Relaxed structures from a DFT study of interstitial Cu at the P core of the 30° Shockley partial in InP (F-43m)

They can include metastable forms and reference structures, such as a clean host or a free molecule. Learned potentials proposed many of the starting structures, and made any amorphous part.

The defect in the dipole's cell (CuIn288P288, charge -1), relaxed in r2SCAN:
577
Lattice="22.3452 -20.4671 0.9988 21.172 20.4671 -0.9253 0 0 16.707" pbc="T T T"
P 13.009 9.791 -0.402
In 27.556 7.234 -0.254
P 27.524 9.79 -0.254
In 15.437 10.633 -0.272
In 29.917 10.679 -0.341
P 17.894 6.383 -0.225
P 25.15 6.38 -0.193
In 20.313 7.226 -0.189
P 20.288 9.782 -0.203
In 22.702 10.632 -0.199
P 15.465 13.194 -0.244
P 22.706 13.188 -0.159
In 17.89 14.042 -0.166
In 25.116 14.045 -0.199
In 17.954 3.828 -0.149
In 25.222 3.824 -0.134
P 17.959 16.599 -0.07
P 25.148 16.598 -0.112
In 22.944 0.415 0.024
In 20.384 17.466 -0.046
In 13.474 -2.998 0.249
In 27.997 -2.98 0.235
P 30.529 -7.23 0.393
In 11.136 -6.383 0.45
P 11.088 -3.84 0.436
P 32.973 -3.741 0.37
In 32.948 -6.321 0.485
P 8.739 -7.247 0.622
In 6.379 -3.003 0.733
In 35.413 -2.926 0.853
P 6.49 -0.444 0.868
In 4.13 0.443 0.965
P 42.936 -0.444 1.126
In 40.551 0.426 1.183
P 4.415 2.989 1.247
P 35.614 -0.395 1.286
In 6.871 3.798 1.307
P 6.923 6.367 1.431
In 35.926 3.889 1.522
P 35.971 6.44 1.558
In 9.349 7.208 1.597
P 33.52 3.131 1.691
In 31.149 7.304 1.702
P 31.13 9.85 1.729
In 11.796 10.674 1.665
P 9.816 -0.523 1.751
P 11.836 2.901 1.756
P 14.233 6.362 1.77
P 28.766 6.394 1.828
P 16.652 9.779 1.827
In 26.317 10.637 1.841
In 14.295 3.796 1.872
In 28.829 3.834 1.889
P 21.527 6.375 1.905
In 16.662 7.217 1.852
In 23.939 7.226 1.895
P 23.908 9.782 1.886
In 19.074 10.63 1.883
P 19.094 13.189 1.924
P 26.308 13.191 1.881
In 21.511 14.046 1.939
P 31.262 -0.454 1.978
P 19.181 2.973 1.954
P 26.431 2.972 1.958
In 21.595 3.819 1.968
P 21.572 16.604 2.035
In 23.989 17.472 2.001
P 16.905 -0.426 2.136
P 24.181 -0.444 2.106
In 19.314 0.42 2.11
In 26.578 0.418 2.07
In 12.208 0.265 2.156
P 19.527 -17.482 2.304
In 21.937 -16.621 2.261
P 22.008 -14.062 2.341
In 24.424 -13.213 2.35
P 19.586 -7.238 2.349
In 21.997 -6.395 2.336
P 21.931 -3.84 2.256
In 17.071 -2.979 2.274
In 24.344 -2.996 2.267
In 33.504 0.664 2.334
In 17.202 -13.19 2.397
P 24.448 -10.654 2.375
P 17.204 -10.637 2.42
In 19.612 -9.794 2.373
In 26.87 -9.816 2.422
P 26.859 -7.255 2.386
In 14.735 -6.38 2.424
P 14.669 -3.824 2.361
P 29.232 -3.841 2.356
In 31.651 -2.951 2.394
In 12.361 -9.762 2.541
In 29.279 -6.398 2.461
Cu 9.881 1.641 2.517
P 31.727 -10.683 2.564
P 12.325 -7.203 2.553
P 34.162 -7.217 2.603
In 9.914 -2.94 2.558
In 7.537 -6.412 2.725
In 36.597 -6.397 2.831
P 7.546 -3.866 2.81
P 36.655 -3.839 2.924
In 39.103 -3.009 3.025
In 7.676 0.281 3.026
P 3.006 -0.434 3.089
In 0.609 0.429 3.16
P 39.36 -0.461 3.251
In 36.972 0.373 3.358
P 8.125 2.926 3.404
P 37.098 2.957 3.572
P 10.583 6.382 3.74
In 34.77 7.29 3.653
In 32.38 3.995 3.806
P 32.344 6.524 3.794
In 13.023 7.231 3.843
P 13.011 9.8 3.777
In 29.926 10.669 3.834
In 10.656 3.846 3.861
In 27.558 7.242 3.918
P 27.525 9.797 3.921
In 15.438 10.643 3.905
P 15.459 13.205 3.932
P 15.532 2.961 3.988
P 30.037 2.971 3.963
In 17.957 3.817 4.029
In 25.219 3.824 4.037
P 17.889 6.374 3.954
P 25.154 6.38 3.98
In 20.309 7.221 3.988
P 20.286 9.778 3.973
In 22.701 10.631 3.978
P 22.709 13.188 4.02
In 17.886 14.045 4.014
In 25.12 14.043 3.986
In 30.123 0.391 4.105
P 22.817 2.969 4.062
P 17.947 16.602 4.118
P 25.16 16.601 4.08
In 20.372 17.468 4.133
P 27.735 -0.452 4.194
P 20.571 -0.438 4.183
In 15.685 0.411 4.231
In 22.967 0.416 4.177
P 23.141 -17.477 4.344
In 25.566 -16.622 4.344
In 20.71 -2.99 4.331
In 18.318 -16.63 4.401
P 25.634 -14.062 4.441
In 20.799 -13.212 4.433
P 23.212 -7.247 4.431
In 18.371 -6.392 4.433
P 25.568 -3.852 4.374
P 18.308 -3.838 4.352
In 27.985 -2.995 4.418
P 13.268 -0.449 4.377
P 18.391 -14.067 4.472
In 28.061 -13.224 4.51
P 20.817 -10.652 4.459
P 28.094 -10.658 4.525
In 15.996 -9.791 4.512
In 23.231 -9.804 4.459
P 15.967 -7.24 4.491
In 25.631 -6.408 4.462
P 32.986 -3.73 4.544
In 13.477 -3 4.47
P 13.591 -10.631 4.593
In 30.518 -9.798 4.634
P 30.532 -7.224 4.57
In 11.114 -6.348 4.657
In 32.951 -6.313 4.661
P 11.057 -3.767 4.694
P 8.732 -7.249 4.803
In 6.403 -3.037 4.948
In 35.451 -2.969 5.023
In 33.586 0.658 5.131
P 6.623 -0.475 5.184
In 4.222 0.429 5.189
P 42.896 -0.439 5.296
In 40.502 0.427 5.375
P 4.456 2.985 5.425
P 35.827 -0.471 5.487
In 6.907 3.808 5.531
P 6.936 6.374 5.606
In 35.95 3.898 5.672
P 35.976 6.446 5.724
In 9.357 7.222 5.821
In 11.796 10.678 5.847
P 33.563 3.108 5.862
In 31.14 7.303 5.902
P 31.128 9.844 5.913
P 11.867 2.895 5.976
In 28.816 3.834 6.03
P 14.237 6.363 5.954
P 28.759 6.393 6
In 16.664 7.219 6.032
P 16.652 9.78 6.001
In 26.314 10.625 6.021
P 19.198 2.974 6.128
P 26.421 2.97 6.129
In 14.298 3.797 6.059
In 21.608 3.822 6.144
P 21.531 6.377 6.08
In 23.942 7.223 6.068
P 23.905 9.778 6.063
In 19.074 10.627 6.06
P 19.094 13.185 6.098
P 26.3 13.177 6.067
In 21.51 14.044 6.116
P 31.466 -0.381 6.182
P 21.565 16.602 6.207
In 23.977 17.474 6.185
P 16.995 -0.443 6.27
P 24.153 -0.449 6.287
In 19.381 0.423 6.261
In 26.541 0.416 6.265
In 21.929 -16.621 6.436
P 21.927 -3.841 6.431
In 17.109 -2.996 6.441
In 24.339 -2.999 6.444
P 19.516 -17.48 6.48
P 22.004 -14.061 6.517
In 24.42 -13.208 6.527
In 19.611 -9.793 6.548
P 19.584 -7.239 6.524
In 21.994 -6.396 6.512
P 14.723 -3.871 6.519
P 29.258 -3.817 6.53
In 12.092 0.378 6.543
In 17.207 -13.188 6.568
P 17.204 -10.636 6.594
P 24.448 -10.648 6.551
In 26.872 -9.808 6.606
P 26.868 -7.245 6.564
In 14.762 -6.422 6.591
In 29.289 -6.379 6.638
In 31.679 -2.905 6.57
P 31.727 -10.674 6.747
In 12.377 -9.825 6.691
P 12.363 -7.281 6.677
P 34.16 -7.216 6.78
In 7.533 -6.451 6.921
In 9.93 -3.107 6.92
In 36.594 -6.4 7.02
P 7.528 -3.909 7.032
P 36.641 -3.843 7.129
In 39.08 -2.992 7.209
P 2.979 -0.431 7.248
In 0.593 0.435 7.308
In 7.674 0.431 7.363
P 39.297 -0.439 7.456
In 36.909 0.459 7.603
P 8.109 2.954 7.635
P 9.942 -0.641 7.769
P 37.094 3.015 7.761
In 34.766 7.266 7.831
P 10.58 6.32 7.922
In 10.579 3.736 7.997
In 32.362 3.903 7.954
P 32.352 6.455 7.961
In 13 7.217 8.021
P 13.006 9.79 7.954
In 29.914 10.647 8.019
P 29.996 3 8.13
P 17.902 6.388 8.13
In 27.554 7.222 8.1
P 27.518 9.777 8.101
In 15.435 10.631 8.083
P 15.462 13.192 8.108
In 30.174 0.453 8.211
P 15.574 2.972 8.158
P 22.822 2.968 8.243
In 17.983 3.835 8.204
In 25.226 3.822 8.218
P 25.148 6.376 8.159
In 20.32 7.229 8.165
P 20.289 9.784 8.151
In 22.703 10.633 8.156
P 22.703 13.188 8.199
In 17.886 14.041 8.187
In 25.112 14.042 8.168
P 27.78 -0.436 8.342
P 17.949 16.598 8.281
P 25.137 16.594 8.26
In 20.37 17.467 8.307
P 20.569 -0.436 8.374
In 15.868 0.432 8.367
In 22.964 0.415 8.368
P 23.141 -17.474 8.513
In 25.571 -16.621 8.518
P 18.316 -3.842 8.537
P 25.575 -3.843 8.549
In 20.716 -2.989 8.512
P 13.534 -0.491 8.454
In 18.327 -16.616 8.583
P 25.634 -14.061 8.612
In 20.799 -13.205 8.61
P 20.816 -10.645 8.636
In 23.231 -9.799 8.636
P 23.214 -7.241 8.608
In 18.372 -6.397 8.613
In 25.634 -6.4 8.639
In 13.552 -3.048 8.626
In 27.994 -2.98 8.587
P 18.39 -14.055 8.651
In 28.066 -13.237 8.697
P 28.094 -10.667 8.703
In 15.991 -9.806 8.693
P 15.971 -7.254 8.677
P 30.527 -7.224 8.749
P 32.972 -3.739 8.723
P 13.586 -10.652 8.776
In 30.514 -9.797 8.816
In 11.184 -6.572 8.82
In 32.947 -6.318 8.84
P 11.232 -4.061 8.84
P 8.743 -7.283 8.988
In 6.361 -2.995 9.136
In 35.413 -2.924 9.205
P 6.432 -0.445 9.377
In 4.09 0.451 9.393
P 42.914 -0.441 9.459
In 40.534 0.43 9.523
P 35.614 -0.391 9.635
P 4.413 2.995 9.62
In 6.876 3.794 9.727
P 6.929 6.363 9.801
In 35.923 3.89 9.875
P 35.966 6.441 9.915
P 10.001 -0.657 10.022
P 33.518 3.13 10.045
In 9.36 7.203 9.986
In 11.793 10.674 10.023
P 11.908 2.906 10.104
P 14.25 6.38 10.123
In 31.146 7.284 10.057
P 31.135 9.825 10.086
In 14.313 3.819 10.214
In 28.827 3.825 10.244
P 28.763 6.384 10.183
In 16.673 7.228 10.208
In 23.945 7.229 10.248
P 16.655 9.787 10.181
P 23.911 9.784 10.24
In 19.076 10.633 10.238
In 26.32 10.635 10.196
P 26.317 13.187 10.238
P 31.26 -0.453 10.333
P 19.205 2.979 10.308
P 26.428 2.969 10.313
In 21.612 3.827 10.322
P 21.535 6.381 10.258
P 19.088 13.19 10.277
In 21.503 14.044 10.295
In 26.578 0.415 10.426
P 21.549 16.6 10.388
In 23.959 17.47 10.364
P 17.012 -0.436 10.485
P 24.18 -0.443 10.464
In 12.278 0.379 10.481
In 19.392 0.429 10.463
In 21.932 -16.616 10.61
P 21.932 -3.838 10.613
In 17.124 -2.989 10.627
In 24.344 -2.995 10.622
P 19.522 -17.478 10.655
P 22.003 -14.057 10.692
In 24.421 -13.21 10.703
P 24.444 -10.651 10.728
In 19.609 -9.794 10.728
P 26.856 -7.255 10.741
P 19.584 -7.238 10.706
In 21.995 -6.394 10.69
P 14.744 -3.87 10.718
P 29.229 -3.838 10.71
In 31.649 -2.95 10.749
In 33.503 0.664 10.688
In 17.198 -13.192 10.752
P 17.201 -10.639 10.778
In 26.868 -9.817 10.782
In 14.769 -6.421 10.776
In 29.275 -6.395 10.818
P 31.726 -10.686 10.921
In 12.39 -9.858 10.897
P 12.39 -7.325 10.911
In 9.998 -3.118 10.857
P 34.16 -7.218 10.956
In 7.547 -6.416 11.089
In 36.594 -6.398 11.185
P 7.573 -3.871 11.172
P 36.65 -3.839 11.277
In 39.097 -3.007 11.378
P 2.9 -0.438 11.449
In 7.892 0.329 11.409
In 0.535 0.44 11.511
P 39.354 -0.458 11.599
In 36.968 0.376 11.71
P 8.161 2.888 11.787
P 37.093 2.96 11.928
In 34.774 7.278 12.025
In 10.608 3.715 12.138
P 10.59 6.307 12.085
P 13.007 9.79 12.128
In 32.38 3.991 12.163
P 32.345 6.518 12.153
In 13.002 7.215 12.191
In 29.926 10.658 12.186
P 15.559 2.977 12.328
P 30.036 2.969 12.32
P 17.901 6.384 12.306
P 25.154 6.38 12.335
In 20.318 7.228 12.342
In 27.558 7.238 12.273
P 20.291 9.784 12.326
P 27.526 9.79 12.275
In 15.432 10.639 12.259
In 22.705 10.635 12.332
P 15.453 13.202 12.286
In 25.122 14.05 12.336
P 22.819 2.971 12.422
In 17.973 3.829 12.379
In 25.22 3.824 12.394
P 22.712 13.19 12.371
In 17.879 14.044 12.369
P 25.166 16.602 12.418
In 15.767 0.427 12.535
In 22.978 0.418 12.544
In 30.121 0.39 12.462
P 17.936 16.601 12.472
In 20.358 17.467 12.489
P 13.397 -0.452 12.613
P 27.732 -0.451 12.552
P 20.585 -0.434 12.563
P 23.121 -17.471 12.697
In 25.549 -16.613 12.709
P 18.32 -3.838 12.727
P 25.565 -3.849 12.731
In 20.72 -2.987 12.696
In 18.312 -16.626 12.754
P 18.387 -14.064 12.829
P 25.628 -14.055 12.794
In 20.795 -13.209 12.787
P 20.812 -10.649 12.815
In 23.227 -9.802 12.813
P 23.208 -7.244 12.788
In 18.376 -6.392 12.797
In 25.628 -6.406 12.817
In 13.506 -3.007 12.778
In 27.982 -2.993 12.774
In 28.063 -13.234 12.881
P 28.094 -10.664 12.881
In 15.998 -9.795 12.878
P 15.975 -7.245 12.867
P 30.531 -7.225 12.924
P 32.985 -3.73 12.898
P 13.597 -10.646 12.986
In 30.517 -9.8 12.989
In 11.163 -6.446 12.976
In 32.95 -6.314 13.016
P 11.146 -3.912 12.968
P 8.751 -7.266 13.153
In 6.395 -2.962 13.284
In 35.451 -2.97 13.378
P 6.531 -0.421 13.462
In 4.167 0.431 13.504
In 33.589 0.657 13.487
P 42.863 -0.441 13.66
In 40.478 0.427 13.734
P 35.831 -0.471 13.843
P 4.427 2.983 13.781
In 6.9 3.749 13.865
In 35.95 3.899 14.035
P 6.937 6.334 13.962
P 35.978 6.447 14.098
In 9.36 7.194 14.139
P 9.799 -0.585 14.159
P 33.563 3.107 14.219
In 11.793 10.67 14.196
P 11.891 2.914 14.279
P 14.247 6.378 14.298
In 31.142 7.309 14.259
P 31.13 9.85 14.271
In 14.292 3.813 14.383
In 28.817 3.837 14.386
P 21.532 6.379 14.436
P 28.76 6.396 14.357
In 16.669 7.228 14.38
In 23.944 7.227 14.424
P 16.655 9.787 14.354
P 23.91 9.782 14.416
In 19.077 10.631 14.412
In 26.319 10.635 14.372
P 19.094 13.188 14.45
P 26.313 13.186 14.411
P 31.467 -0.382 14.536
P 19.192 2.978 14.488
P 26.421 2.972 14.487
In 21.603 3.823 14.502
In 21.51 14.045 14.466
In 23.978 17.472 14.519
P 16.973 -0.431 14.639
In 19.363 0.426 14.63
In 26.54 0.418 14.626
P 21.565 16.601 14.556
P 24.152 -0.447 14.656
In 12.053 0.358 14.651
P 19.505 -17.48 14.833
In 21.916 -16.616 14.79
P 21.926 -3.839 14.799
In 17.094 -2.984 14.801
In 24.338 -2.997 14.805
P 21.999 -14.057 14.87
In 17.207 -13.186 14.93
In 24.416 -13.205 14.881
P 24.447 -10.645 14.904
In 19.611 -9.791 14.909
P 19.582 -7.236 14.891
P 26.867 -7.243 14.916
In 14.752 -6.395 14.95
In 21.993 -6.394 14.872
P 14.704 -3.843 14.88
P 29.258 -3.817 14.884
In 31.679 -2.906 14.925
P 17.203 -10.632 14.962
In 26.871 -9.806 14.956
In 29.289 -6.38 14.991
In 9.931 -2.944 15.039
P 31.727 -10.693 15.092
In 12.373 -9.798 15.074
P 12.355 -7.252 15.075
P 34.158 -7.221 15.133
In 7.543 -6.412 15.252
P 7.56 -3.877 15.336
In 36.592 -6.403 15.375
P 36.641 -3.845 15.485
In 39.08 -2.994 15.568
P 2.948 -0.434 15.578
In 7.955 0.339 15.603
In 0.574 0.436 15.662
P 39.299 -0.442 15.826
In 36.911 0.455 15.964
P 8.136 2.909 15.977
P 37.096 3.009 16.118
In 34.762 7.289 16.198
In 10.575 3.745 16.284
In 32.365 3.91 16.31
P 10.586 6.327 16.258
P 32.354 6.463 16.318
In 13.002 7.217 16.363
P 15.536 2.974 16.505
P 30 3.004 16.484
In 30.177 0.456 16.565
P 22.817 2.969 16.6
P 13.373 -0.446 16.733
P 20.543 -0.434 16.746
P 27.785 -0.435 16.697
In 15.749 0.424 16.702
P 23.129 -17.474 16.864
In 18.328 -16.618 16.941
In 25.556 -16.618 16.862
P 18.294 -3.831 16.903
P 25.579 -3.842 16.904
In 20.7 -2.986 16.873
P 18.394 -14.058 17.008
P 25.63 -14.059 16.964
In 20.802 -13.206 16.968
In 28.065 -13.237 17.031
P 20.821 -10.648 16.992
In 23.234 -9.8 16.991
P 15.954 -7.23 17.043
P 23.218 -7.243 16.963
In 18.361 -6.387 16.974
In 25.636 -6.4 16.992
P 28.094 -10.668 17.05
In 15.986 -9.785 17.054
P 13.578 -10.623 17.157
In 30.517 -9.804 17.159
